LDA on r²SCAN geometries gives glide on (110) with slip vector 1/2[1-10] in Ge (No. 227) (remark: not checked against measurements) an unstable stacking-fault energy, relaxed only along the normal of 1338 mJ/m².
LDA on r²SCAN geometries predicts that glide on (0001) with slip vector 1/3[1-100] in AsIn (No. 186) (slip between the closely spaced atomic planes (glide set)) (remark: not checked against measurements) has an unstable stacking-fault energy, relaxed only along the normal of 1080 mJ/m² and a GSFE at full slip (normal relaxation only) of -16.4 mJ/m².
r²SCAN gives glide by [001] on the (110) slip plane of AlRu (No. 221) (2% biaxial tensile strain in the plane) (remark: not checked against measurements; this method probably overstates the magnetism) an unstable stacking-fault energy, relaxed only along the normal of 1192 mJ/m², a normalised shear displacement at the peak of the γ-line, out-of-plane relaxation only of 0.47 and a theoretical shear strength from the maximum slope of the γ-surface slip path, with relaxation only perpendicular to the slip plane of 16.84 GPa.
PBEsol on r²SCAN geometries predicts that glide on (0001) with slip vector 1/3[1-100] in CSi (No. 186) (6H polytype, glide-set plane, electron-doped to a carrier density of 10×10²⁰ cm⁻³) (remark: not checked against measurements) has an unstable stacking-fault energy, relaxed only along the normal of 2925 mJ/m² and a GSFE at full slip (normal relaxation only) of -22.0 mJ/m².
PBEsol on r²SCAN geometries predicts that glide on (111) with slip vector 1/2[1-10] in TeZn (No. 216) (shuffle-type slip, interplanar direction extended by 3%, energy counted with the work against the fixed normal stress) (remark: not checked against measurements) has an unstable stacking-fault energy, relaxed only along the normal of 705 mJ/m².
LDA on r²SCAN geometries predicts that slip by 1/6[11-2] on (111) in BAs (F-43m) (in the glide set) (remark: not checked against measurements) has an unstable stacking-fault energy, relaxed only along the normal of 2448 mJ/m² and a GSFE at full slip (normal relaxation only) of 30.2 mJ/m².
r²SCAN gives glide on (0001) with slip vector 1/3[2-1-10] in CdS (No. 186) (shuffle set) (remark: not checked against measurements) an unstable stacking fault energy γ<sub>usf</sub> with in-plane relaxation also allowed of 487 mJ/m² and a u<sub>max</sub>/u<sub>slip</sub> on the γ-line, relaxed both normal to the plane and sideways of 0.5.
LDA on r²SCAN geometries predicts that glide on (111) with slip vector 1/2[1-10] in BN (No. 216) (slip between the closely spaced atomic planes (glide set)) (remark: not checked against measurements) has an unstable stacking-fault energy, relaxed only along the normal of 12253 mJ/m².
r²SCAN gives slip by [100] on (001) in NiSi2 (Fm-3m) (between atomic planes 1.39 Å apart, under 2% compressive biaxial strain in the plane) (remark: not checked against measurements) an unstable stacking fault energy γ<sub>usf</sub> with in-plane relaxation also allowed of 1694 mJ/m² and a u<sub>max</sub>/u<sub>slip</sub> on the γ-line, relaxed both normal to the plane and sideways of 0.38.
LDA on r²SCAN geometries gives glide on (110) with slip vector 1/2[1-10] in AlAs (No. 216) (remark: not checked against measurements) an unstable stacking-fault energy, relaxed only along the normal of 1399 mJ/m².
PBEsol on r²SCAN geometries gives glide on (110) with slip vector 1/2[1-10] in Ru (No. 225) (remark: not checked against measurements) an unstable stacking-fault energy, relaxed only along the normal of 1538 mJ/m².